Computed values

| Formula | System | Method | Remark | Apparent activation energy relative to the gas-phase reactant [eV] |
|---|---|---|---|---|
| the reaction N2H4* → 2 NH2* on Mo(321) precovered with 2.4 (Cp) per nm² | 1.67 nm² cell | optB88-vdW//rev-vdW-DF2 | the same calculation in rev-vdW-DF2 missed its lab check on clean surfaces' barriers; the layer has a lower arrangement that the search missed; any barrier to entering the layer is left out | -1.25 |